DFT results

* Cu2 La1 Se4 Y1 (space group #164): PBEsol (remark: doubtful: two programs disagree under PBEsol) birefringence (extraordinary less ordinary index) 0.206
* C3 Ge1 Si4 (space group #215), -1.6% biaxial strain in the (001) plane: PBEsol density of states within about 0.2 eV of the Fermi level 0.137 states/eV per atom, energy relative to the unstrained cell 6.095 meV/atom, mean in-plane stress, positive in tension -4.976 GPa
* Ba2MgF6 (space group I4/mmm), -0.75% biaxial strain in the (001) plane: B1WC calculated smallest direct gap 8.591 eV
* La2 Lu1 O6 Y1 (space group #14): r2SCAN lowest optical phonon at the zone centre (negative if imaginary) 72.82 cm⁻¹, mean electronic relative permittivity 4.303, long-wavelength refractive index (mean over directions) 2.074
* AlB2N3 (space group P63mc), -1% biaxial strain in the (0001) plane: PBEsol energy relative to the unstrained cell 3.432 meV/atom, mean in-plane stress, positive in tension -7.230 GPa
* At3 Cs1 Rb2 (space group #164), +1% biaxial strain in the (0001) plane: AM05 volume 58.9 Å³ per atom
* Cd2 Mg1 O4 Zn1 (space group #160): r2SCAN (remark: without LO-TO splitting) top optical phonon 612 cm⁻¹
* ordered SrSe$_{0.5}$S$_{0.5}$ (space group #123): HSEsol (remark: doubtful: it includes the strain energy of another functional's geometry) energy of mixing from SrS and SrSe in the Fm-3m structure 14.38 meV/atom
* CaRhN (space group P42/mmc): PET-OMAD-S (machine-learned potential) (remark: without LO-TO splitting) top optical phonon 811 cm⁻¹
* Ca4TeSeF4 (space group Cmmm), +1% biaxial strain in the (001) plane: HSE06 lowest optical phonon at the zone centre (negative if imaginary) 62.86 cm⁻¹
* Hf4CO (space group P2/m): r2SCAN (remark: without LO-TO splitting) top optical phonon 577 cm⁻¹
* ordered HgTe$_{0.75}$Se$_{0.25}$ (space group #215): r2SCAN energy of formation -0.20 eV per atom
* Cs1 Na2 S3 Sb1 Se1 (space group #8): GW (G0W0 from r2SCAN) calculated smallest direct gap 4.162 eV
* Cd3ZnSe4 (space group I-42m): MS-PBEl calculated band gap 0.99 eV
* Pb1 S1 Se1 Sn1 (space group #160), +2.4% biaxial strain in the (0001) plane: LDA lowest optical phonon at the zone centre (negative if imaginary) -47.15 cm⁻¹
* V2Nb2CN3 (space group Pmm2): PBEsol lowest optical phonon at the zone centre (negative if imaginary) 154.8 cm⁻¹, electron-phonon coupling constant λ 0.273, electrons' mean free path at 300 K 5.126 nm